Calculated properties

Mg3AsClI2 (space group Pm, #6) by r2SCAN -> static dielectric constant 6.7
SrCaHf<sub>3</sub>O<sub>8</sub> (space group No. 8) by r2SCAN -> static dielectric constant 14.5
BaSrAl4S4Se4 (space group C222), at 4 GPa by r2SCAN -> static dielectric constant 7.8
Ca2Zn4S2TeSe3 (space group C2) by r2SCAN -> static dielectric constant 9.0
Mg<sub>2</sub>CdZnSe<sub>4</sub> (space group No. 38) by r2SCAN+D3(BJ) -> static dielectric constant 8.0
Ba2TiPbO6 (space group Fm-3m) by PBEsol -> static dielectric constant 49.5
RbTlTeSe<sub>4</sub> (space group No. 8), on the lattice of KTlTeSe4 by r2SCAN (remark: doubtful) -> static dielectric constant 26.4
Ra<sub>3</sub>BaO<sub>4</sub> (space group No. 65) by r2SCAN+D4 -> static dielectric constant 103.7